Computed values

Task: estimate the optB88-vdW result for the Ta_Nb defect in YNbB4 (space group Pmmm) (1 in every 4 substituted) (remark: doubtful: it includes the strain energy of another functional's geometry).
Answer: ΔE_sub 0.05 eV

Q: What does PET-MAD-S 1.6+D3(BJ) (machine-learned potential) give for Nb substituting for W (next to 1 Se and 5 Te) in WSeTe (space group Cm) (1 in 8)?
A: The ΔE_sub is -1.45 eV.

Task: estimate the DFT-PBE result for the Cu_Mg defect in ordered Mg0.5Cd0.5SnO3 (space group R3) (1 in every 4 substituted).
Answer: ΔE_sub 5.33 eV

Q: What does r2SCAN+rVV10 give for the Co_Ti defect in NaTiO2 (space group R3m) (1 in every 7 substituted)?
A: The ΔE_sub is 2.26 eV.